With DFT (r2SCAN), we obtain for the 24 Ga atoms in low-density a-InGaZnO4 (ρ = 5.53 g/cm³) (no defects, quench #7) (remark: not checked against measurements; a learned potential made the glass) an initial-state Ga 1s XPS shift (std. dev. over atoms) of 0.23 eV, a min. Ga 1s ΔEB (initial state, vs. mean) of -0.51 eV and a maximum initial-state Ga 1s CLS (site BE minus the atoms' mean BE) of 0.53 eV.